Simulation summary

| Crystal | Symmetry | Theory | Volumetric mass density [g/cm^3] | Formation energy with respect to competing phases [meV/atom] | Cohesive energy per atom [eV/atom] |
|---|---|---|---|---|---|
| SrTe3O8 | No. 84 | r²SCAN | 6.24 | -24 | 4.15 |
| SrCaSe2 | R-3m | r2SCAN+rVV10 | 4.23 | 10 | 4.74 |